Computed values

Crystal & Symmetry & Case & Theory & Remark & Result \\
\hline
Cd4TeSe3 & P-43m, #215 & N at an interstitial site (N_i) & r²SCAN+rVV10 & - & single-atom nitrogen binding energy in the host -3.32 eV; ΔV_rel(N_i) 10.5 Å³; ΔM_tot of the cell on adding one N atom 1 μ_B \\
V2O3 & Ia-3 & (321) surface & r2SCAN & - & γ_surf 1.47 J m-2 \\
Sr2YTaO6 & P21/c & - & r2SCAN & - & elongation of the Wulff shape 1.01; flatness of the equilibrium crystal shape 1.016; percentage of total facet area from the dominant form in the equilibrium morphology 23 %; average surface energy γ_avg of the Wulff particle 1.25 J m-2; E_f of a 5 nm nanoparticle -3.329 eV/atom; sphericity of the equilibrium crystal shape 0.94 \\
Ir5FeCa2B2 & P4/mbm, #127 & - & r2SCAN & - & largest atom-resolved magnetic moment 3.38 μ_B; J_s 0.32 T; magnitude of the spin polarization at the Fermi level 16 %; energy gain of the FM state over the most stable alternative spin configuration 10 meV per magnetic atom \\
HfTi2C3 & Immm & interstitial H & r2SCAN & in a cell of 12 atoms & single-atom hydrogen binding energy in the host -0.80 eV; ΔV_rel(H_i) 2.6 Å³ \\
Al4Ag8Th & I4/mmm, #139 & - & r2SCAN & - & magnetic moment per atom 0.00 μB/atom \\
(013)-oriented Ni2W surface & Immm, #71 & nonmagnetic calculation & r2SCAN & - & vacuum work function 5.03 eV \\
CdMg2Se3 & C2/m, #12 & - & r²SCAN+rVV10 & - & magnetic moment per atom 0.00 μB/atom \\
(011)-oriented ZnRh2Sr2 surface & Immm, #71 & - & r2SCAN & - & vacuum work function 2.71 eV \\
BaGe3 & I4/mmm, #139 & - & r²SCAN+rVV10 & - & magnetic moment per atom 0.00 μB/atom \\
HgAg4Ge2S7 & Cc, #9 & ion: Ag, by: vacancy, directions: 1 & a learned potential (on structures that it relaxed and DFT didn't) & - & diffusion barrier of silver vacancies along the easiest route, computed with a machine-learning force field (MLFF) 0.42 eV \\
PdCuSe2 & Pmna, #53 & - & r²SCAN+rVV10 & - & magnetic moment per atom 0.00 μB/atom \\
NiGeSb & Pbca & - & r²SCAN+rVV10 & - & volume 17.7 Å^3/atom \\
(110)-oriented Heusler Pd2LiGe surface & Fm-3m, #225 & - & r2SCAN & - & γ_surf 0.92 J m-2 \\
HfO2 & Pca2_1, #29 & - & an optimally tuned hybrid (PBE-based) & - & optimally tuned α_SR 26.1 %; ⟨r²⟩ − ⟨r⟩² of the Wannier function used for tuning 1.07 Å² \\
Cu4ScRh3S8O32 & C2/m, #12 & - & HSE06 & - & volume 13.7 Å^3/atom \\